At the DFT-r2SCAN level, tetragonal Au₂Mg₃ (No. 127) shows a flat-surface solar absorptance of 14 %, a plasmonic figure of merit −ε′/ε″ at 250 nm of 0.59, a R at 250 nm of 40 % and a light transmittance τv of a layer of thickness 10 nm under daylight illumination of 30 %.
According to DFT-PBE, CaIrIn5 (P4/mmm) has a volumetric mass density of 7.93 g cm⁻³, an E_hull (compound itself excluded from the hull) of -10 meV/atom, an energy of cohesion of 3.27 eV per atom and an electronic DOS g(EF) of 0.34 per eV per atom.
According to DFT-PBEsol, orthorhombic B₄Ir₂Rh₃Sr₂ (No. 69) has a heat of formation of -0.56 eV per atom.
According to isotropic Eliashberg theory in r2SCAN, Nb4CuSi (P4/mcc) has an isotropic Eliashberg Tc of 3.9 K.
At the r2SCAN+rVV10 level, hexagonal AlNSc₂ (No. 194) shows a volumetric mass density of 3.39 g cm⁻³, an E_hull (compound itself excluded from the hull) of 121 meV/atom, an energy of cohesion of 5.52 eV per atom and an electronic DOS g(EF) of 0.54 per eV per atom.
At the DFT-r2SCAN level, Ag3Sn (I4/mmm) shows a magnetic moment of 0.00 μB/atom.
According to a calculation of effective masses (r2SCAN on HSE06's structure, without spin-orbit coupling), rhombohedral Ba₄Hf₃O₁₂Po (No. 148) has a mh* along the lightest direction of 1.43 m₀, a hole effective mass in the heaviest direction of 1.69 m₀, an energy separation between the highest and second-highest valence bands at the VBM k-point of 1.15 eV, a minimum CB to CB+1 separation ΔE_min around the CBM of 0.00 eV, a minimum energy spacing between the highest and second-highest valence bands near the band edge of 1.01 eV and an energy separation between the CBM and the opposite-spin conduction band edge of 0.00 eV.
At the DFT-r2SCAN level, rhombohedral KO₂Y (No. 166) shows a magnetic moment of 0.00 μB/atom.
According to G0W0 with spin-orbit coupling, Tl2(BH4)Br (R3m) has a computed bandgap energy of 4.35 eV.
At the DFT-r2SCAN level, Na3La3Sn2S8 (R3m) shows an electron effective mass of 0.51 m₀.
According to DFT-r2SCAN, orthorhombic Hg₂PdSr (No. 63) has a width of the hyperbolic energy window of 0.00 eV, a chroma C* of 8, a CIE L* of 83, a redness (a*) of 0.00, a b* of 8 and a smallest principal plasma frequency ħω_p of 3.84 eV.
At the DFT-r2SCAN level, tetragonal BaIN₃ (No. 129) shows a volumetric mass density of 4.19 g cm⁻³, an E_hull (compound itself excluded from the hull) of 34 meV/atom and an energy of cohesion of 4.33 eV per atom.
According to r2SCAN+D4, averaged at 300 K, cubic GePtTe (No. 198) has a ⟨mh*⟩ of 0.22 m₀.
According to HSE06+D3, monoclinic KNO (No. 12) has a computed bandgap energy of 3.99 eV.
According to DFT-r2SCAN, triclinic MoNbS₂Se (No. 2) has a flat-surface solar absorptance of 60 %, a plasmonic figure of merit −ε′/ε″ at 633 nm of 0.00, a R at 633 nm of 39 %, a light transmittance τv of a layer of thickness 10 nm under daylight illumination of 35 %, a difference in reflectivity between polarization directions at a wavelength of 633 nm of 4 points and a second-largest principal plasma energy ħω_p as a fraction of the largest of 0.89.
At the PBEsol with the coupling to phonons level, Ta2ReB2 (P4/mbm) shows an electronic specific heat coefficient γ of 5.55 mJ/(mol K²).
According to r2SCAN+rVV10, RbMo2SbO8 (C2/c) has a cell volume per atom of 16.3 Å^3/atom.
According to DFT-PBEsol, Ag9Cu8Ga21O36 (P-3m1) has a magnetic moment of 0.00 μB/atom.
According to DFT-r2SCAN, orthorhombic CaGaZn (No. 44) has a heat of formation of -0.49 eV per atom.
According to DFT-r2SCAN, orthorhombic LiNb₂O₄ (No. 51) has a transport spin polarization (negative if minority spins dominate) of 0.0 %, a smallest unscreened plasma frequency for any polarisation direction of 0.05 eV, a largest principal plasma frequency of 2.41 eV, a resistivity scaling figure of merit ρ0 × λ of 40.5 10⁻¹⁶ Ω m², a resistivity–mean free path product along the most favorable axis of 24.9 10⁻¹⁶ Ω m² and a r.m.s. velocity on the Fermi surface of 2.70 10⁵ m/s.
According to DFT-HSE06, hexagonal O₃RaTi (No. 194) has a computed bandgap energy of 3.31 eV.
According to r2SCAN+rVV10, Ag3InSe2I2 (P-4m2) has a heat of formation of -0.36 eV per atom.
According to DFT-r2SCAN, alphaII-O₅PV has a static dielectric constant ε0 of 11.6.
At the r2SCAN, for the best-conducting or the mean polarisation level, rhombohedral Ga₄LiPt₂ (No. 166) (remark: above a zero of ε1 at 2.63 eV that is too damped to count) shows a lowest plasmon energy for the electric field along the most conductive direction or averaged over directions of 14.57 eV.